Computed values

| compound | space group | method | remark | formation energy referenced to the P213 phases of IrSbS and IrAsS [meV/atom] |
|---|---|---|---|---|
| Ir2SbAsS2 | P21, no. 4 | HSE06 hybrid DFT | - | 34.62 |
| Ir4Sb3AsS4 | R3, no. 146 | DFT-LDA | doubtful: it includes the strain energy of another functional's geometry | 23.10 |